First-principles data

PBE0-D3(BJ) on r2SCAN+rVV10 geometries predicts that the reaction Si-Si + H2 → Si-H + H-Si of one molecule with one Si-Si bond in amorphous SiOₓ with x = 1.5 (modelled as Si44O66) (at one 2.41 Å bond picked as typical, with the attacked Si bonded to 4 Si, and the leaving Si to 2 O and 2 Si at angles of 102°, 110° and 118° to the bond) (remark: not checked against measurements; the glass is a bond-switching model) has a pre-reactive complex energy relative to the separated reactants (free molecule and empty glass) of -0.17 eV.
PBEsol gives atomic site-swapping disorder in TiSi (Pnma, orthorhombic) (long-range order parameter S = 0.90 (S = 1 fully ordered, S = 0 fully random), ferromagnetic starting moments) (remark: relaxed without spin) an approximate percentage of the projected density of states at E_F on Ti atoms of 94 % and an approximate percentage of the projected density of states at E_F on Si atoms of 6 %.
r2SCAN+rVV10 gives a freestanding ZrO2 membrane with (101) faces and 12 cation layers, derived from the polar oIII polymorph (Pca2_1) (bulk P ∥ c, clean slab, +/− faces set by P as cut) (remark: not checked against measurements; the film left that phase as it relaxed, and what it became depends on the search) a cation layer 1–2 spacing (numbering from the +P face) of 1.332 Å, a cation layer 3–4 spacing (numbering from the +P face) of 1.527 Å, a cation layer 4–5 spacing (numbering from the +P face) of 2.088 Å, a cation layer 5–6 spacing (numbering from the +P face) of 1.581 Å and a cation layer 6–7 spacing (numbering from the +P face) of 2.066 Å.
LAK on r2SCAN geometries gives a Zn atom (bonded to 4 O; 3.81 Å from the defect) at interstitial H (charge -1; as H on metal; nearest metals In at 1.9 Å, In at 1.9 Å, Ga at 3.2 Å, Ga at 3.3 Å and Ga at 3.3 Å) in a-In–Ga–Zn–O with cation ratio In:Ga:Zn = 3:1:1 (remark: such values missed their lab check; a learned potential made the glass; usually not the lowest form at this charge) a C_Q(⁶⁷Zn) of 34.3 MHz.
DD-PBE0 on HSE06 geometries gives F on O's site next to S on O's site in α-quartz SiO2 (P3221) (charge 0, spin 1/2, about C1 symmetry, nucleus: Si with 2 O at 1.62 to 1.64 Å and 1 S at 2.11 Å, with the most spin) (remark: this charge is never the stable one) a net spin within the atom's Voronoi cell of 0.603 electrons.
HSE06 ΔSCF on r2SCAN+rVV10 geometries gives a Cl atom (bonded to Hf, and to Hf of the surface) of intact adsorbed HfCp2Cl2 on HfO2(-111) (monoclinic, hydroxylated, 2.3 terminal OH nm⁻² + 2.3 bridging OH nm⁻²) (adsorption density 0.76 nm⁻²) (remark: its lab check passed, but had no case like this) a Cl 2p3/2 binding energy (referenced to the vacuum level of the adsorbate-free surface, calibrated to one measured line) of 203.42 eV.
r2SCAN-D4/SMD//B3LYP-D4 predicts that Cd(OH)(H2O)2–SeH + H2O (aqueous Cd–Se cleavage, CdSe cluster model) (3 extra explicit H2O, pure water, hydrolysis reaction) (remark: this method missed its lab check; the metal has fewer neighbors than in many solids, so may react far more easily than its film; the metal may hold too few waters; ωB97M-V's barriers on metals are below measured ones) has a Δ‡G at 25 °C (greatest increase from the reactants or any preceding local minimum) of 56.5 kJ/mol and a log10 of the per-bond transition state theory rate in s⁻¹ at 25 °C in pure H2O of 2.9.
HSE06 gives a Va(Ga)-N(O) pair in β-Ga2O3 (mean bond lengths 1.84 Å to the 4 O neighbours of the Ga site and 1.87 Å to the 3 Ga neighbours of the O site, net magnetization 1 μB at charge -1 and 0 μB at charge -2, metastable configuration of charge -2) (remark: one charge is never the lowest (negative U); such energies were too low in their lab check) a vertical absorption energy for exciting an electron from the defect at charge -2 to the conduction band of 2.08 eV.
LAK on r2SCAN geometries predicts that an O atom (bonded to 1 Ga and 2 Zn; 2.84 Å from the defect) at interstitial H (charge +1; as a hydroxyl; nearest metals Zn at 2.3 Å, Ga at 2.3 Å, Zn at 2.4 Å, Ga at 2.6 Å and Ga at 2.6 Å) in a-GaZnO (Ga:Zn = 1:1) (remark: such values missed their lab check; a learned potential made the glass) has a nuclear quadrupole coupling constant C_Q of ¹⁷O of 3.96 MHz.
PBEsol predicts that Sn_2/θ-TaN(0001) with 1 ML NH occupying the next N sites (most stable cluster geometry obtained, surface reaction not included) (remark: the same calculation in r2SCAN+rVV10 missed its lab check; the program warned about an electronic state; an idealized termination) has a binding energy per atom relative to free atoms (positive = bound) of 2.39 eV.
PBE0-D3(BJ)/SMD//B3LYP-D4 predicts that the aqueous cleavage of the Zr-O bond of Zr(OH)3-OZr(OH)3 (a cluster model of ZrO2) by H3PO4 (2 further explicit waters, etchant at 1 mol/L, a path on which the metal first binds the new group) (remark: this method missed its lab check; another path, with a much lower barrier, may be taken instead; the metal has fewer neighbors than in many solids, so may react far more easily than its film; the metal may hold too few waters; ωB97M-V's barriers on metals are below measured ones; forms with a further bridge, which can be much lower, were left out) has a Δ‡G at 25 °C (greatest increase from the reactants or any preceding local minimum) of 42.4 kJ/mol and a lg(k/s⁻¹) per bond from Eyring theory at 25 °C and c(etchant) = 1 mol/L of 5.4.
DD-RSH-CAM gives the Rh(Pb) defect in tetragonal PbTiO3 (P4mm, tetragonal) a Rh–O nearest-neighbour bond length for charge -1 of 2.03 Å and a Rh off-site displacement, q = -1 of 1.52 Å.
r2SCAN+rVV10 on rev-vdW-DF2 geometries gives an ordered monolayer of the thiol C11H22S (R-SH → RS* + ½ H2, R = undec-10-enyl) on bare (110) surface of NiAl (2-molecule cell, 3.46 molecules/nm²) (remark: this kind of calculation missed its lab check; such changes were mostly too negative) a work function difference (coated minus uncoated) of -0.84 eV.
HSE06 ΔSCF on r2SCAN+rVV10 geometries predicts that a C atom (bonded to O and 2 C; one of 2 alike) of intact adsorbed 2,2,6,6-tetramethyl-3,5-heptanedione (enol) on Al2O3 (amorphous, 7.2 surface OH per nm²) (adsorption density 0.45 nm⁻²) (remark: its lab check passed, but had no case like this; one small patch, and a learned potential made the glass; the surface is metastable, as it has a lower form; less sure, as electrons probably drifted into a level that the hole pulls down) has a C 1s binding energy (referenced to the vacuum level of the adsorbate-free surface, calibrated to one measured line) of 292.85 eV.
r2SCAN+rVV10 predicts that a C atom (in CH3; bonded to 3 H, and to 3 W of the surface) of the adsorbed product of the step AlMe2(OiPr) → AlMe(OiPr)* + Me* on bare W(110) (coverage 0.88 per nm²) (remark: the product may have lower forms) has a C-H bond length (min) of 1.11 Å, a largest bonded C–H distance of 1.12 Å, a distance from C to the nearest surface W atom of 2.27 Å, a longest adsorbate–surface C–W bond of 2.42 Å and a height relative to the topmost heavy atom of the surface before adsorption of 1.7 Å.
DD-r2SCAN predicts that the Ga(i) defect in zinc-blende GaP (F-43m, cubic) (spin-polarized, total moment 1 μB at charge state 0 and 0 μB at charge state -1) (remark: one charge is never the lowest (negative U)) has a (0/−) charge transition level above the VBM of 1.68 eV and a (0/−) charge transition level below the CBM of 0.68 eV.
RPBE on rescaled r2SCAN geometries predicts that Cl bound to the O vacancy in IrO2 (P42/mnm, tetragonal) (remark: not checked against measurements) has a log10 of the vacancy concentration per host atom required to trap 50% of the Cl at 100 °C of -82.0, a log10 of the vacancy concentration per host atom required to trap 50% of the Cl at 400 °C of -45.3 and a log10 of the vacancy concentration per host atom required to trap 50% of the Cl at 800 °C of -28.2.
rev-vdW-DF2 gives the reaction CH3NC(CH3)O* + O* → CH3C(O)NCH2* + OH* on the Ni(111) surface (remark: the program warned about an electronic state) a C-H bond length in the transition state (breaking bond) of 1.67 Å, a TS H···O distance (bond formation) of 1.06 Å, an abs(ν_imag) at the TS, rigid slab of 484 1/cm, a q_ads(TS), net Bader charge of -1.03 e and a zero-point energy contribution to the forward activation barrier of -0.14 eV.
DD-r2SCAN predicts that Re on Mg's site in MgO (Fm-3m) (net spin 2 μB at charge +3 and 3 μB at charge +2) has a (3+/2+) charge transition level above the VBM of 1.84 eV and a (3+/2+) charge transition level below the CBM of 6.78 eV.
ωB97M-V/C-PCM//B3LYP-D4 predicts that F⁻ attack on a Si(GeH3)(OH)2-GeH3 cluster representing SiGe with Si–Ge bond rupture in aqueous medium (without additional explicit water molecules, etchant 1 mol L⁻¹, associative route) (remark: this method missed its lab check; in ωB97M-V/SMD it lies below a neighboring minimum, so is no barrier from that side; with so few waters the separated reactants lie too high, so the etchant seems too reactive) has a ΔG of TS2 vs. separated reactants (Si–Ge cleavage, 25 °C) of -63.7 kJ/mol.
RPBE//rev-vdW-DF2 predicts that CH3CH(CH2)CH3 ligand loss, Al(CH3CH(CH2)CH3)2(C5H4Et)(ads) → Al(CH3CH(CH2)CH3)(C5H4Et)(ads) + CH3CH(CH2)CH3(ads), on the Al-terminated Ni2Al3(10-11) surface (remark: the barrier may be too low, as DFT didn't follow the whole path) has an E_TS − E(gas-phase reactant) of 0.43 eV.
rev-vdW-DF2 gives the SiH3Cl* → SiH3* + Cl* step on CsCl-type RuSi(110) with Ru/Si termination and a CO precoverage of 6.2 nm⁻² (0.97 nm² surface supercell) (remark: this method missed its lab check on clean surfaces' barriers; the surface itself rearranges) a reverse E_a relative to isolated adsorbed products of 0.75 eV.
rev-vdW-DF2 gives SiH4 adsorbed on Si-terminated IrSi(011) (axes b < a < c) carrying 8.9 preadsorbed Cl per nm² (1.57 nm² surface supercell) a d(Si–H) in the adsorbate of 1.49 Å.
HISS gives a Ga dangling bond (backed by two As and one O) with Si in place of the Ga near the interface of Al2O3 on Ga-terminated GaAs(001) (interface 1 (cation-terminated upper (001) face of GaAs under Al2O3), 0.7 Å into GaAs) (remark: one site in one model; a hybrid's energy for a metal is a doubtful reference; not checked against measurements) a passivation reaction energy (negative if exothermic) exchanging atoms with Si and α-Ga (Fermi level at mid-gap of GaAs) of 0.92 eV.
r2SCAN predicts that La diffusion along the coincidence interface of Rh(111) with Al-terminated α-Al2O3(0001) (domain-matched at 3:1 surface unit cells, 30° twist, Al2O3 carrying strains of -2.2% and -2.2%) (remark: this method missed its lab check; an idealized interface; the cell's two interfaces act on each other across the thin layer) has a segregation energy from the energetically most favorable site in bulk rhodium (negative if exothermic) of -3.26 eV.
one-shot HSE06 on r2SCAN+rVV10 orbitals and geometries gives a free-standing fluorite (Fm-3m) CeO2(111) slab with 5 cation layers (each surface carrying 3 added HCl per 51 Å²) (remark: not checked against measurements; sensitive to the arrangement of H; the k-mesh can miss a band edge) an E_vac − E_VBM averaged over both surfaces of 8.32 eV.
rev-vdW-DF2 gives Nb in place of one Ti atom 2.2 Å below the TiN(100) surface (remark: run without spin, though it may be magnetic) a h_Nb above the clean-surface top atomic plane of -2.17 Å, an off-center displacement of Nb of 0.03 Å, a Nb–N NN distance of 2.16 Å, a Nb–Ti NN distance of 2.93 Å, a Bader charge on Nb of 1.64 e and a Δr_max (host atoms) of 0.09 Å.
PBEsol (partly with r2SCAN force constants) + T-matrix and Boltzmann transport predicts that the Ta(Ga) defect in ZnInGaO4 (R3m, rhombohedral) (modeled as ordered, q = +2 defects at 1E20/cm³, no phonon scattering by electrons or holes) (remark: the same calculation in r2SCAN missed its lab check on dopants that give free carriers; the defect's scattering is probably a little low; the real, disordered material conducts heat much less well) has an avg. phonon-defect relaxation rate 1/τ_def (f = 2 THz) of 19 ns⁻¹.
HSE06 (partly with r2SCAN force constants) + T-matrix and Boltzmann transport gives the Bi(Si) defect in beta-Si3N4 (q = -1, Bi relaxed off-site to a vacancy–interstitial-like geometry, no electron–phonon scattering, defect density 1e20 cm⁻³) (remark: the same calculation in r2SCAN missed its lab check on dopants that give free carriers; the defect's scattering is probably a little low; this method makes the pure crystal's conductivity far too high) an avg. phonon-defect relaxation rate 1/τ_def (f = 2 THz) of 32 ns⁻¹, an avg. phonon-defect relaxation rate 1/τ_def (f = 3 THz) of 120 ns⁻¹, an avg. phonon-defect relaxation rate 1/τ_def (f = 4 THz) of 200 ns⁻¹, an avg. phonon-defect relaxation rate 1/τ_def (f = 6 THz) of 140 ns⁻¹, an avg. phonon-defect relaxation rate 1/τ_def (f = 8 THz) of 200 ns⁻¹ and an avg. phonon-defect relaxation rate 1/τ_def (f = 12 THz) of 170 ns⁻¹.
HSE06 predicts that the Na(Ga) defect in ordered Ga0.875Al0.125As (F-43m, cubic) (ordered alloy, 24g site, CN = 4 (As), mean bond 2.46 Å) (remark: a lower state may be missing; a further charge may be stable) has a highest stable defect charge state of 0.00 e and a lowest stable charge state q of -2 e.
B3LYP-D4/C-PCM with no outer waters gives the [Ba(HPO4)(H2O)7] species in an aqueous medium (distorted dodecahedral, singlet, ligand bound by 1 phosphoryl O, protonated at phosphoryl O; ligand, in any protonation state: phosphate) a phosphoryl O–Ba bond distance of 2.685 Å, a shortest Ba–OH2 bond length of 2.805 Å and a Ba–H2O bond length (max) of 2.912 Å.
DD-PBE0 on HSE06 geometries predicts that Be on Al's site next to Sc on Al's site in wurtzite AlN (P63mc) (charge +1, spin 1, about C1 symmetry, nucleus: Al with 4 N at 1.86 to 1.89 Å, 1.89 Å from the atom with the most spin) has a quadrupole coupling constant C_Q(²⁷Al) of 3.50 MHz and a net spin within the atom's Voronoi cell of -0.001 electrons.